Simulation summary

NiSc<sub>3</sub>O<sub>6</sub> in P1, No. 1; r²SCAN+U; ΔE<sub>f</sub>: -3.16 eV atom⁻¹
ZrAsTe in Immm, No. 71, spin-paired calculation; r²SCAN+rVV10; ΔE<sub>f</sub>: -1.04 eV atom⁻¹
Mo<sub>2</sub>MnB<sub>2</sub> in P4/mbm, No. 127; r²SCAN; ΔE<sub>f</sub>: -0.50 eV atom⁻¹
BiSb<sub>2</sub>S<sub>5</sub> in C2/m, No. 12; r²SCAN+rVV10; ΔE<sub>f</sub>: -0.28 eV atom⁻¹